Calculated properties

PBEsol run on YAlO3 in Imma, Sr substituting for Y, 1 in 8 finished: lattice constant a = 5.200 Å, length of lattice vector b = 7.433 Å, length of lattice vector c = 5.267 Å, average bond length at the dopant site (5 nearest neighbors) = 2.465 Å, change in average atomic volume = 0.802 %
PBEsol run on CoNi in Fd-3m, cubic finished: net spin moment = 1.13 μB per atom [experimental value: Co0.5Ni0.5 (alloy, fcc, Fm-3m): saturation moment per atom 1.173 μB (298 K)]
PET-OMAD-S+D3(BJ) (machine-learned potential) run on InGaSSe in R3m, rhombohedral, ultrathin sheet, thickness of 3 layers finished: cleaving energy = 0.48 J m-2
rSCAN run on B5N3As2 in R3m, neutral N vacancy (site 3 of 3), 40-atom cell finished: density of electronic states g(E) within roughly 0.4 eV on either side of the Fermi level = 0.048 states/eV per atom
LDA run on HfTiGe2 in Amm2, orthorhombic finished: density of electronic states g(E) within roughly 0.2 eV on either side of the Fermi level = 0.462 states/eV per atom, Fermi velocity averaged over the Fermi surface = 3.832 10⁵ m/s
PBE+D3(BJ) run on NaSbSeTe(11-20) surface in R3m, rhombohedral, d_slab = 4.2 Å finished: VBM depth below vacuum = 4.48 eV
HSEsol run on Bi3SbTe6 in Cm, monoclinic, ultrathin sheet, thickness of 2 layers finished: VBM depth below vacuum = 5.23 eV
LDA run on Y4Pt4SnGe3 in P-43m, cubic (remark: doubtful: it includes the strain energy of another functional's geometry) finished: mixing energy relative to YPtSn and YPtGe in the F-43m structure = 9.954 meV atom⁻¹
LDA run on Al5P3As2(11-20) surface in R3m, rhombohedral, d_slab = 5.9 Å finished: VBM depth below vacuum = 5.50 eV
PET-MAD-S 1.6 (machine-learned potential) run on ZrTaN2 in P-6m2, hexagonal, hafnium at the zirconium position, 1-in-9 replacement finished: substitution energy E_sub = 0.08 eV
PBEsol run on ScAlN2 in P-4m2, tetragonal, neutral scandium vacancy defect, 32-atom simulation cell finished: total magnetic moment per cell = 3 μB, maximum local spin moment = 0.449 μB
RPBE run on Mo2ZrTi2N5 in C2/m, monoclinic (remark: doubtful: it includes the strain energy of another functional's geometry) finished: formation energy from the elements = -0.93 eV/atom
r2SCAN run on Si2C3 in I-4m2, B substituting for C (site 4 of 4), 16.7% B finished: calculated ε(lowest unoccupied) − ε(highest occupied) = 0.000 eV
rSCAN run on CdHgTe2 in P3m1, trigonal (remark: doubtful: it includes the strain energy of another functional's geometry) finished: formation energy from the elements = -0.37 eV/atom
PBEsol run on ScGa3O6 in Cm finished: lattice constant a = 11.13 Å, length of lattice vector b = 3.049 Å, length of lattice vector c = 6.459 Å, D_calc = 5.510 g/cm3, mean nearest-neighbour distance = 1.921 Å, β angle of the conventional unit cell = 105.8 degrees
PBE+D3(BJ) run on W2Mo2Se3Te5 in Pm, Bi substituting for Te (site 3 of 5), 1 in 10 finished: density of electronic states g(E) within roughly 0.4 eV on either side of the Fermi level = 0.378 states/eV per atom
r2SCAN run on Ge5SiN8 in R-3m, rhombohedral, neutral nitrogen vacancy defect (next to 4 Ge), 28-atom simulation cell finished: calculated largest gap near EF = 0.901 eV, calculated ε(lowest unoccupied) − ε(highest occupied) = 0.000 eV
PBEsol run on Ga5As4Sb in Imm2, (100) surface, 6.1 Å film (remark: doubtful: the gap is so narrow that the bands may be crossed or inverted) finished: calculated bandgap = 0.14 eV
PBE run on wurtzite InSb in P63mc, (11-20) surface, 7.0 Å film finished: mean nearest-neighbour distance = 2.858 Å, extent of the slab's atomic coordinates along the surface normal = 5.194 Å, separation of the closest pair of atoms = 2.840 Å
PBE0@PBE run on InGaS2 in R3m, rhombohedral, ultrathin sheet, thickness 1 layer (remark: doubtful) finished: VBM depth below vacuum = 7.10 eV
HSE06 run on zinc blende BP(110) surface, d_slab = 16.0 Å finished: calculated bandgap = 1.16 eV [experimental value: bulk BP (F-43m): band gap 2.0 eV (298 K)]
HSE06@PBE run on AgBi2S3Br(010) surface in P2_1/m, monoclinic, d_slab = 6.0 Å finished: calculated bandgap = 1.74 eV
PBEsol run on TaNb3Sb4 in Pmm2, orthorhombic, neutral niobium-on-tantalum antisite, 32-atom simulation cell finished: average outward displacement of the defect's nearest neighbors = -0.003 Å, largest atomic shift in the host crystal = 0.006 Å
HSE06@PBE run on γ-LiAlO2 finished: calculated Eg^dir = 6.319 eV
PBEsol run on In10AlGaTe12, ultrathin sheet (remark: doubtful) finished: VBM depth below vacuum = 5.41 eV
r2SCAN+D3(BJ) run on CdZnTe2(11-20) surface in P3m1, trigonal, d_slab = 6.6 Å finished: electron affinity = 3.39 eV
BLYP run on CaZrNP in R3m, (11-20) surface, 7.1 Å film (remark: doubtful: it includes the strain energy of another functional's geometry) finished: E_surf = 0.67 J m-2
PBE+D4 run on CaN2 in I4/mmm, tetragonal finished: density of electronic states g(E) within roughly 0.4 eV on either side of the Fermi level = 0.461 states/eV per atom
PET-OMat-S (machine-learned potential) run on CoPtNi6Si8 in Pm, monoclinic finished: atomic volume = 12.5 Å3/atom
PBE run on Pt2Si3 in P6_3/mmc, hexagonal, iron at the platinum position, 1-in-12 replacement finished: substitution energy E_sub = 0.32 eV
PBEsol run on TaNbC2(010) surface in R-3m, rhombohedral, d_slab = 9.4 Å finished: work function Φ = 4.00 eV
LDA run on RuSi2 in Fm-3m, cubic finished: lattice constant a = 5.595 Å, D_calc = 5.963 g/cm3, mean nearest-neighbour distance = 2.423 Å, average distance from Ru to its 8 nearest neighbors = 2.423 Å